First-principles data

At the hybrid DFT (HSE06) level, the (Si_Zr + Nb_Zr) complex in monoclinic zirconia (charge 0, spin 1/2, about C1 symmetry, nucleus: Nb with 7 O at 2.00 to 2.51 Å, part of the defect and with the most spin) (remark: transition-metal guests' couplings missed their lab check; much of the isotropic part may be the PAW potential's error; the PAW potential put a test molecule's isotropic part far off; the orbital term is left out, and may be large) shows an isotropic ⁹³Nb hyperfine coupling a of -259 MHz.